Benchmark for GdNi4B (P6/mmm)

Lattice constant c: experiment: 6.96 Å (298 K); 6.956 Å (298 K); 6.933 Å (298 K) | calculated: PBE+U 6.958 Å
Net moment: experiment: 1.17 μB (saturation moment per atom); 1.23 μB (saturation moment per atom) | calculated: PBE+U 1.172 μB/atom; DFT-r2SCAN 1.173 μB/atom
Lattice constant a: experiment: 5.011 Å (298 K); 5.012 Å (298 K); 4.98 Å (298 K) | calculated: PBE+U 5 Å